Computed values

α-Al2O3 [R-3c], Ga on Al's site next to interstitial O, charge -1, spin 1/2, about C1 symmetry, nucleus: Al with 7 O at 1.86 to 2.15 Å, 1.98 Å from the atom with the most spin, mean of 2 alike by HSE06 (remark: this charge is never the stable one) => e²qQ/h of ²⁷Al 2.23 MHz, EFG asymmetry parameter η 0.54, spin-up minus spin-down electron count in the atom's Voronoi cell -0.008 electrons, atomic s spin population ρ_s (PAW sphere) -0.004 electrons, N_p↑ − N_p↓ in the atom's PAW sphere -0.004 electrons
atomic H adsorbed on Ru/Si-terminated CsCl-type RuSi(110) precovered with 14.4 H per nm², 0.97 nm² cell by optB88-vdW//rev-vdW-DF2 (remark: the same calculation in rev-vdW-DF2 missed its lab check on clean surfaces) => formation energy referenced to gas-phase H₂ 0.04 eV, adsorption energy penalty vs. the clean surface (positive = weaker binding) 0.23 eV
GaN(101̄0) with one F atop each top-layer Ga and one H atop each top-layer N, after 8.1 HF/nm² uptake, removal of one surface atom as GaF3(g), in-plane supercell area: 0.99 nm2 by r²SCAN+rVV10 (remark: not checked against measurements; a rebuilt layer, which a real surface needn't reach; an upper bound) => energy of removal at the most favourable site found, using surface ligands where any are needed 2.74 eV
interstitial H in amorphous Ga-Zn oxide (Ga:Zn = 1:2), 28 sampled sites that can trap electrons, Fermi level at the conduction band minimum by DD-PBE0 (remark: a learned potential made the glass) => fraction of sites for which q = +1 is the stable charge state 18 %
H interstitial in an amorphous Sn-Zn mixed oxide (Sn:Zn = 1:1 by moles of metal), average over sites by DD-PBE0 (remark: a learned potential made the glass; not checked against measurements; leaves out levels buried in the valence band, so may be too shallow; some of its traps are shallow in r2SCAN, and may ionise in a larger cell) => filled Kohn–Sham defect state relative to the conduction-band bottom, charge -1, hydroxyl neighbouring two trapped electrons -1.68 eV
fluorinated rutile GeO₂ (110) facet (initially 5.6 bridging and 5.6 terminal F/nm²) at a surface uptake of 7.5 HF/nm², in-plane supercell area: 1.07 nm2 by r²SCAN+rVV10 (remark: a rebuilt layer, which a real surface needn't reach; sensitive to the slab's thickness) => mean Bader charge of lifted surface O bonded to 2 H from the added atoms, before modification -1.29 e, final mean Bader charge on lifted surface O with 2 bonds to added H -1.21 e, mean bond length before surface treatment for the retained back bonds to germanium of a lifted surface oxygen atom binding 2 added H 1.863 Å, average length of the intact O–Ge back bonds after surface modification (lifted surface O bonded to 2 added H) 1.912 Å
initially bare amorphous InGaZnO4, after adsorbing 3.4 HF per nm², 1.16 nm² cell by r²SCAN+rVV10 (remark: a rebuilt layer, which a real surface needn't reach; one patch of a glass that a learned potential made) => E_vac(modified) − E_vac(unmodified), each relative to the potential deep in the slab -0.14 eV
ZrF₄(100) in the β phase, ligand transfer F* + Al(CH3)3 → CH3* + AlF(CH3)2, which hands CH3 to a top Zr atom (originally bonded to 6 F; already with 1 CH3 in place of as many F), in-plane supercell area: 1.54 nm2 by rev-vdW-DF2//r²SCAN+rVV10 (remark: r2SCAN+rVV10 missed its lab check on barriers; a lower path may exist) => activation energy from the adsorbed state 0.53 eV, transition-state energy relative to the separated reactants -0.33 eV, backward barrier from the adsorbed product state 0.10 eV
zircon (ZrSiO₄), v_O–Hᵢ center, charge -3, atom: Si with 3 O at 1.74 to 1.77 Å and 1 H at 1.76 Å, 1.3 Å from the defect by r2SCAN => QTAIM atomic charge of Si in the ground state 1.78 e, shift in the QTAIM atomic charge of Si from its value in the defect-free crystal -1.41 e
elementary step Si₂H₆* → SiH₃SiH₂* + H* on CoSi(100) (Co/Si termination) precovered with 1.9 ethylcyclopentadienyl (EtCp) per nm², periodic surface cell of 1.56 square nanometres by harmonic transition-state theory on rev-vdW-DF2 (remark: this method missed its lab check on clean surfaces' barriers; it may split as it lands) => log10 of the forward rate constant in s⁻¹ at 200 °C 11.0, log10 of the forward rate constant in s⁻¹ at 300 °C 11.4, log10 of the forward rate constant in s⁻¹ at 400 °C 11.7
a-InGaZnO (In:Ga:Zn = 4:1:1), 48 In atoms, undefected host, quenched structure no. 6 by r2SCAN (remark: not checked against measurements; a learned potential made the glass) => standard deviation of the initial-state In 1s core-level shift across atoms 0.31 eV, min. In 1s ΔE_B (initial state, vs. mean) -0.65 eV, maximum initial-state In 1s CLS (site BE minus the atoms' mean BE) 0.65 eV
shorted parallel-plate capacitor made of (0001)-oriented WZ Al₀.₆₇Sc₀.₃₃N and (111)-oriented, titanium-terminated TiN electrodes, 8 cation planes thick, ordered alloy with zigzag chains of the rarer cation, rock-salt TiN strained to fit the film, single domain, with Ga in place of all the outermost cations at its top interface, polarized toward the top interface by LDA on r²SCAN+rVV10 geometries (remark: not checked against measurements; the electrode is strained by up to 5.6%; an interface reacted) => change in conduction band offset at the top electrode relative to the stoichiometric interface -1.09 eV